ScN (space group Fm-3m) (in shear on (001) along [110], other stresses relaxed) was studied in r2SCAN meta-GGA (remark: past the first instability in r2SCAN), where its normal strain ε_n across the shear plane at γ = 21% equals 2.9 %, its normal strain ε_n across the shear plane at γ = 24.5% equals 4.3 %, its normal strain ε_n across the shear plane at γ = 28% equals 6.1 % and its normal strain ε_n across the shear plane at γ = 31.5% equals 8.1 %.
Within r2SCAN meta-GGA, tungsten carbide (WC) (space group P-6m2) (WC prototype, relaxed (0001)[1-100] shear at constant hydrostatic pressure P = −2 GPa, stress and strain referenced to the unsheared state at that pressure) is found to have a normal strain ε_n across the shear plane at γ = 1.4% of 0.0 %, a normal strain ε_n across the shear plane at γ = 3.5% of 0.0 %, a normal strain ε_n across the shear plane at γ = 7% of 0.2 %, a normal strain ε_n across the shear plane at γ = 10.5% of 0.4 %, a normal strain ε_n across the shear plane at γ = 12.2% of 0.5 % and a normal strain ε_n across the shear plane at γ = 14% of 0.7 %.
gallium antimonide (GaSb) (space group F-43m) ((110) biaxial tension, equal in-plane strains, zero out-of-plane normal stress) was studied in r2SCAN meta-GGA, where its out-of-plane strain at 0.8% biaxial strain equals -0.4 %, its out-of-plane strain at 2% biaxial strain equals -0.9 %, its out-of-plane strain at 4% biaxial strain equals -1.7 %, its out-of-plane strain at 6% biaxial strain equals -2.3 %, its out-of-plane strain at 8% biaxial strain equals -2.9 % and its out-of-plane strain at 10% biaxial strain equals -3.4 %.
Within DFT (PBEsol), Fe (space group Im-3m) (shear plane (123), shear direction [-1-11], remaining stresses zero) is found to have a normal strain ε_n across the shear plane at γ = 18.7% of 3.3 %, a normal strain ε_n across the shear plane at γ = 21% of 3.6 % and a normal strain ε_n across the shear plane at γ = 24.5% of 4.1 %.
Al3Sc intermetallic (space group Pm-3m) (Cu3Au-type structure, (110) biaxial tension, in-plane strains equal, out-of-plane direction relaxed) was studied in r2SCAN meta-GGA, where its out-of-plane strain at 12% biaxial strain equals -3.3 %.
Cu3Sn intermetallic (space group Pmmn) (D0a, b < c < a, (010)[001] shear, other stress components relaxed) was studied in r2SCAN meta-GGA, where its normal strain ε_n across the shear plane at γ = 1.4% equals 0.0 %, its normal strain ε_n across the shear plane at γ = 3.5% equals 0.3 %, its normal strain ε_n across the shear plane at γ = 7% equals 0.9 %, its normal strain ε_n across the shear plane at γ = 8.8% equals 1.3 %, its normal strain ε_n across the shear plane at γ = 10.5% equals 1.7 % and its normal strain ε_n across the shear plane at γ = 12.2% equals 2.2 %.
Within r2SCAN meta-GGA, ZrC (space group Fm-3m) (in shear on (001) along [110], other stresses relaxed) is found to have a normal strain ε_n across the shear plane at γ = 1.4% of 0.0 %, a normal strain ε_n across the shear plane at γ = 3.5% of 0.0 %, a normal strain ε_n across the shear plane at γ = 7% of 0.1 %, a normal strain ε_n across the shear plane at γ = 10.5% of 0.3 %, a normal strain ε_n across the shear plane at γ = 14% of 0.6 % and a normal strain ε_n across the shear plane at γ = 17.5% of 1.0 %.
molybdenum silicide (Mo3Si) (space group Pm-3n) (Cr3Si structure, sheared on the (001) plane in the [110] direction, all other stresses zero) was studied in r2SCAN meta-GGA, where its normal strain ε_n across the shear plane at γ = 21% equals 1.7 %, its normal strain ε_n across the shear plane at γ = 24.5% equals 2.3 %, its normal strain ε_n across the shear plane at γ = 28% equals 3.1 %, its normal strain ε_n across the shear plane at γ = 31.5% equals 3.9 % and its normal strain ε_n across the shear plane at γ = 35% equals 5.3 %.